formula & symmetry & theory & result \\
\hline
tetragonal GaPt2CaGe & P4/nmm & r²SCAN & electrons per atom (filled shells, Ge 4s) 1.5; band centre from the Fermi level (filled shells, Ge 4s) -9.44 eV; electrons per atom (filled shells, Ge 4p) 3.1; band centre from the Fermi level (filled shells, Ge 4p) -4.10 eV \\
monoclinic RuKRbBr6 & C2 & r2SCAN+rVV10 & energy above hull 112 meV/atom; cohesive energy 2.96 eV/atom; density 3.54 g/cm³ \\
tetragonal Cu2YTlF8 & I422 & HSE & calculated least direct gap 3.87 eV; calculated band gap with spin-orbit coupling 3.86 eV \\
tetragonal CdKRb2Br5 & I4/mcm & r2SCAN+rVV10 & electron density of states mass 0.45 m_e; effective density of conduction states at 300 K 7.6e+18 per cm³; distance to the next conduction band 1.05 eV; hole mass 4.7 m_e; hole density of states mass 3.6 m_e; effective density of valence states at 300 K 1.7e+20 per cm³ \\
triclinic GaHgCl4 & P-1 & r2SCAN+rVV10 & nearest neighbours (Ga–Cl) 2.16 Å; nearest neighbours (Hg–Cl) 2.52 Å \\
Cs2NaNbOF5 & I4mm & r2SCAN shifted to the HSE06 gap & onset of direct absorption at 1 per μm 3.70 eV; calculated onset above band gap 0.46 eV; onset of direct absorption at 10 per μm 7.54 eV; direct absorption at 589 nm 0.00 per μm; efficiency of an ideal solar cell 0.5 μm thick by direct absorption 0.3 % \\
K2CdBiH & P21/m & r2SCAN+rVV10 & electron density of states mass 0.61 m_e; effective density of conduction states at 300 K 1.2e+19 per cm³; distance to the next conduction band 0.79 eV; hole mass 0.41 m_e; hole density of states mass 2.8 m_e; effective density of valence states at 300 K 1.2e+20 per cm³ \\
orthorhombic CrZnMg14O16 & Pmmm & r2SCAN+U & field gradient Vzz (Zn) 2.66 ×10²¹ V/m²; field gradient's asymmetry (Zn) 0.74; quadrupole coupling size (Zn) 7.86 MHz; highest NQR line (Zn) 2.17 MHz; field gradient Vzz (Cr) -8.35 ×10²¹ V/m²; field gradient's asymmetry (Cr) 0.95 \\